Simulation summary

At the GGA-PBE level, thortveitite-type YPS(110) surface (16.3 Å slab) shows an electron affinity of 2.04 eV.
At the DFT-LDA level, the (11-20) surface of ScGa3C3 (space group P-6m2) (8.6 Å film) shows an electron affinity of 3.90 eV.
At the PBE+D4 level, a (110)-oriented slab of gallium monophosphide (~10 Å thick) shows an electron affinity of 4.36 eV.
According to GGA-PBEsol, thallium lead triiodide(110) surface (space group No. 63) (4.4 Å slab) has an electron affinity of 4.38 eV.